Simulation summary

r2SCAN meta-GGA predicts that a Zn atom (bonded to 4 O at 1.92 to 2.03 Å) (the lower in coupling of 2 such) in low-density amorphous structure of InGaZnO$_{4}$ at 5.53 grams per cubic centimetre (non-defective cell, melt-quench realization 2) (remark: such values missed their lab check; a learned potential made the glass) has a quadrupole coupling C_Q of ⁶⁷Zn of -16.2 MHz and a field-gradient asymmetry η of 0.17.